Calculated properties

Task: estimate the rev-vdW-DF2 result for the band of the symmetric Mo-O stretch of O bonded to two Hf and Mo (one mode per cell) at the reacting site after the step O-H* + O-MoO2Cl* → (O)2MoO2* + HCl (earlier: MoO2Cl2 binds at O-H and loses Cl as HCl) on hydroxyl-covered monoclinic HfO2(001) with 7.6 bridged OH groups per nm² (A_cell = 1.1 nm²) (remark: such values missed their lab check in r2SCAN+rVV10; the product may have lower forms).
Answer: harmonic frequency 680 cm-1

Task: estimate the r2SCAN+rVV10 result for the band of the Si-O stretch of OH bonded to Si (mixed with the antisymmetric Si-N stretch of NH bonded to two Si; one mode per cell) at the reacting site after the step O-H* + HfCl4 → O-HfCl3* + HCl on β-Si3N4(0001) with 6.0 OH/nm² and 6.0 NH/nm² (A_cell = 1.5 nm²) (remark: such values missed their lab check in r2SCAN+rVV10; the product may have lower forms).
Answer: harmonic frequency 892 cm-1 and vibrational wavenumber in the harmonic approximation with hydrogen exchanged for deuterium 902 cm-1